Simulation summary

Cs3Pm2AcTe6 (space group C2/m, no. 12)
functional: r2SCAN+rVV10
ΔE(VB1–VB2): 0.00 eV

NaRhP2O7 (space group P2_1, no. 4)
functional: DFT-r2SCAN
ΔE(VB1–VB2): 0.00 eV

K2SrMgCl6 (space group P21/c)
functional: r2SCAN+rVV10
ΔE(VB1–VB2): 0.00 eV

CaZnO2 (space group Pna2_1, no. 33)
functional: DFT-r2SCAN
ΔE(VB1–VB2): 0.00 eV